Calculated properties

[PET-MAD-S 1.6 (machine-learned potential)] Hf5N5O2 (space group C2/m), neutral N vacancy (site 3 of 3), 36-atom cell, from the pure elements: formation enthalpy = 4.67 eV
[vdW-DF2] Sc₃In₂AlN₆ (scandium indium aluminum nitride) (space group P4mm), V_{Sc}[0] (site 2 of 3), 48-atom cell, chemical potentials of the pure elements (remark: doubtful: it includes the strain energy of another functional's geometry): formation enthalpy = 7.16 eV
[MACE-MPA-0 (machine-learned potential)] intermetallic Re₃Ir (space group I4/mmm), V_{Re}[0] (site 2 of 2), Re-rich limit, 32-atom supercell: formation enthalpy = 3.09 eV
[PET-OMat-S (machine-learned potential)] Sc₅InN₆ (scandium indium nitride) (space group P2/m), In_{Sc}[0] (site 2 of 3), 24-atom cell, chemical potentials of the pure elements: formation enthalpy = 4.79 eV
[DFT-PBEsol] SiGe (space group C2/m), neutral Ge vacancy (site 2 of 3), 36-atom cell, Ge-rich: formation enthalpy = 3.12 eV
[r2SCAN+rVV10] intermetallic VCo₂Al (space group Fm-3m), v_{V}[0], 32-atom cell, chemical potentials of the pure elements (remark: doubtful: it includes the strain energy of another functional's geometry): formation enthalpy = 3.62 eV
[SevenNet-l3i5 (machine-learned potential)] Sc₄In₃N₇ (scandium indium nitride) (space group C2/m), In_{Sc}[0] (site 1 of 2), 28-atom cell, chemical potentials of the pure elements: formation enthalpy = 4.50 eV
[MACE-MPA-0+D3(BJ) (machine-learned potential)] vacancy-ordered double perovskite Rb₂PtI₆, V_{I}[0], 36-atom cell, chemical potentials of the pure elements: formation enthalpy = 1.53 eV
[DFT-PBEsol] η-Hf3N2 (space group R-3m), neutral N interstitial, 35-atom cell, N-rich: formation enthalpy = -3.44 eV
[SevenNet-l3i5 (machine-learned potential)] MgH4O2Cl2 (space group C2/m), neutral O vacancy, 36-atom cell, from the pure elements: formation enthalpy = 3.53 eV
[DFT-r2SCAN] GaAlAs₂ (gallium aluminum arsenide) (space group P3m1), V_{As}[0] (site 5 of 6), 36-atom cell, chemical potentials of the pure elements (remark: doubtful): formation enthalpy = 3.75 eV
[DFT-PBE] InAlAs₂ (indium aluminum arsenide) (space group Ima2), Al_{As}[0] (next to 1 Al and 3 In), 32-atom cell, chemical potentials of the pure elements (remark: doubtful): formation enthalpy = 2.49 eV
[r2SCAN+rVV10] TaWN₂ (tantalum tungsten nitride) (space group Pmm2), Hᵢ[0], 32-atom cell, chemical potentials of the pure elements (remark: doubtful: it includes the strain energy of another functional's geometry): formation enthalpy = 1.79 eV
[DFT-r2SCAN] ZnSnP2 (space group P-4m2), neutral P-on-Zn antisite, 32-atom cell, from the pure elements: formation enthalpy = 3.79 eV
[PET-OMat-S (machine-learned potential)] Hf₃S₄Se₂, V_{S}[0] (site 2 of 2) in a sheet, 27-atom cell, chemical potentials of the pure elements: formation enthalpy = 3.26 eV
[DFT-r2SCAN] intermetallic HfRe₂ (space group P6₃/mmc), Re_{Hf}[0], Re-rich limit, 36-atom supercell: formation enthalpy = 1.28 eV